{"formula": "tetragonal Li2CaSiS4", "sg": "I-42m, #121", "xc": "HSE06", "volume [Å³/atom]": 19.3}
{"formula": "monoclinic tantalum tungsten molybdenum sulfide TaW17MoS35", "sg": "Cm, #8", "xc": "optB86b-vdW", "remark": "the magnetic order is undecided", "largest atomic moment [μB]": 0.68, "magnetisation [T]": 0.01}
{"formula": "orthorhombic zirconium titanium oxide ZrTi3O8", "sg": "Pca21, #29", "xc": "r²SCAN", "theoretical band gap [eV]": 3.13}
{"formula": "orthorhombic ScMnCo intermetallic", "sg": "Cmcm, #63", "xc": "r²SCAN", "formation energy [eV/atom]": -0.22}
{"formula": "ThOs2B2", "sg": "Fddd", "case": "(111) surface", "xc": "RPBE", "adsorption energy of whole N2 in RPBE [eV]": -0.74}
{"formula": "(312)-oriented cubic strontium dibromide surface", "sg": "Pa-3, #205", "xc": "r2SCAN+rVV10", "surface energy [J/m2]": 0.36}
{"formula": "orthorhombic potassium copper arsenide K2CuAs", "sg": "Cmcm, #63", "xc": "HSE06", "theoretical least direct gap [eV]": 1.92, "density [g/cm³]": 3.16, "energy above competing phases [meV/atom]": -25}
{"formula": "(120)-oriented orthorhombic lithium cadmium tin sulfide Li2CdSnS4 surface", "sg": "Pmn21, #31", "xc": "r²SCAN", "surface energy [J/m2]": 0.32}